Simulation summary

CsLiPbSe2 [C2/m], (100) surface, 7.6 Å film by DFT (r2SCAN) => CBM depth below vacuum 2.34 eV
Nb₂PdSi₂ [P4/mbm], (100) slab, 19.1 Å thick film by r2SCAN+SOC => DOS near E_F (about ±0.2 eV) 0.667 states/eV per atom
NbPd₆Zn [P4/mmm], neutral Nb monovacancy, calculated in a cell of 32 atoms by DFT (r2SCAN) => mean outward relaxation of the nearest neighbours around the defect 0.011 angstrom, greatest distance moved by any host atom 0.040 angstrom
SrFe₂O₆ [P-31m] by r2SCAN0 => computed band gap E_g 3.15 eV
Mg2Rh5B4 [Fmmm] by PET-OMAD-S (machine-learned potential) => E_form -0.44 eV atom⁻¹
CsMnInCl₆ [P312], (11-20) slab, 9.8 Å thick film by hybrid DFT (HSE06) => surface energy 0.14 J/m^2
TiTaCo₂ [P4/mmm], (110) slab, 4.0 Å thick film by DFT (PBEsol) => vacuum work function 4.21 eV
Mg₄Pd₃In [P4/mmm], In-site Tl, 12.5% Tl-doped by DFT (PBEsol) => DOS near E_F (about ±0.4 eV) 0.343 states/eV per atom
Ca₃Sn [P6₃/m], neutral Ca monovacancy, calculated in a cell of 24 atoms by r2SCAN+D3(BJ)-ATM+SOC => DOS near E_F (about ±0.4 eV) 0.329 states/eV per atom
PdPb₂ [I4/mcm], (100) slab, 10.3 Å thick film by hybrid DFT (HSE06) => vacuum work function 3.94 eV
InNiSb [F-43m] by SevenNet-l3i5 (machine-learned potential) => volume per atom 20.7 Å^3/atom
BaAs₃ [P2₁/c], (010) slab, 11.7 Å thick film by rev-vdW-DF2 => vacuum work function 4.00 eV
TiCoSi [P-62m], Co-site Cd, site fraction 1/9 by r2SCAN+rVV10 (remark: doubtful: it includes the strain energy of another functional's geometry) => substitution energy 2.14 eV
Nb3V3Fe2 [Fmmm] by DFT (PBEsol) => volume per atom 13.8 Å^3/atom
SrCaPtAu [F-43m], (110) slab, 5.1 Å thick film by DFT (PBEsol) (remark: doubtful) => vacuum work function 2.46 eV
HfTiNi2 [P21/m], (010) surface, 7.9 Å film by MACE-MPA-0 (machine-learned potential) => surface energy 1.89 J/m^2